DFT results

Formula & Space group & Method & E$_{f}$ [eV per atom] \\
\hline
NaCo4O8 & R-3m & r²SCAN & -1.27 \\
Mo2Cr3C2 & C2/m & r²SCAN & 0.05 \\
LiPd7 & Fm-3m & r²SCAN & -0.16 \\
intermetallic Zr$_{3}$Zn & I4/mmm & r²SCAN & -0.12 \\
ordered In$_{0.5}$Ga$_{1.5}$O$_{3}$ & Cm & B3LYP & -1.84 \\
Y$_{24}$Cu$_{7}$MoO$_{48}$ (yttrium copper molybdenum oxide) & P1 & r2SCAN+U & -3.16 \\
PbMgF$_{6}$ (lead magnesium fluoride) & R$\bar{3}$ & r²SCAN & -2.76 \\
3R-Lu$_{2}$CCl$_{2}$ & - & r2SCAN+rVV10 & -1.88 \\
LiTi$_{2}$V$_{3}$O$_{8}$ (lithium titanium vanadium oxide) & R$\bar{3}$m & r2SCAN+U & -2.76 \\
ordered In$_{1.5}$Al$_{0.5}$O$_{3}$ & R$\bar{3}$ & r2SCAN+rVV10 & -2.25 \\
defect chalcopyrite ZnGa$_{2}$S$_{4}$ & I$\bar{4}$ & r²SCAN & -0.89 \\
intermetallic SrCuSn$_{2}$ & Cmcm & r²SCAN & -0.47 \\